Computed values

Ag<sub>4</sub>PbGeS<sub>6</sub> (Cm), at a pressure of 8 GPa by GGA-PBEsol -> density 6.814 g/cm³, average distance from each atom to its closest neighbor 2.344 Å, average nearest-neighbor distance at the 4-coordinate Pb site 2.851 Å
layered lithium nickel oxide by GGA-PBEsol -> net magnetization 0.25 μB per atom
Mg<sub>3</sub>S<sub>2</sub>Se (Cc) by HSE -> a 7.043 Å, unit cell dimension b 12.21 Å, c lattice constant 7.038 Å, density 2.514 g/cm³, average distance from each atom to its closest neighbor 2.469 Å, angle β between the conventional lattice vectors a and c 109.4 degrees
Rb<sub>2</sub>CrCl<sub>2</sub>Br<sub>2</sub> (I4/mmm), FM ordering by MVS -> N(E) within ~0.4 eV of E<sub>F</sub> 0.150 states/eV per atom, spin polarization near the Fermi level 100 %, largest atomic spin magnetic moment 3.827 μ_B
Hf<sub>2</sub>SnV<sub>2</sub>S<sub>10</sub> (P-3m1) by r²SCAN+rVV10 -> density 4.824 g/cm³, average distance from each atom to its closest neighbor 2.482 Å, a 3.521 Å, c lattice constant 28.79 Å, average nearest-neighbor distance at the 3-coordinate S site 2.482 Å
TaIr<sub>2</sub>Al<sub>5</sub> (I4/mmm), in the TaCo<sub>2</sub>Al<sub>5</sub> lattice by HSE -> N(E) within ~0.2 eV of E<sub>F</sub> 0.081 states/eV per atom, Hill shear modulus 152.5 GPa, polycrystalline Young's modulus (Hill) 382.9 GPa, C11 457.1 GPa, C12 186.5 GPa, C13 173.0 GPa
Ag2ZnSiS4 (Pc) by PET-MAD-S 1.6 (machine-learned potential) -> mean atomic volume 20.9 Å³/atom
SbSc<sub>3</sub>Se<sub>6</sub> (P2<sub>1</sub>/m) by rev-vdW-DF2 -> formation energy -1.33 eV/atom
LaTa2Sn2 (I4/mmm) by GGA-PBEsol -> formation energy -0.27 eV/atom
SiSSe (Ima2) by optB88-vdW -> conduction-band effective mass 0.79 mₑ
La<sub>2</sub>AsSe (Fmmm) by HISS -> N(E) within ~0.4 eV of E<sub>F</sub> 0.324 states/eV per atom
ordered Ti<sub>0.75</sub>Zr<sub>0.25</sub>S<sub>0.75</sub>Se<sub>1.25</sub> (Cm), at a pressure of 8 GPa by r²SCAN -> theoretical band-gap energy 0.00 eV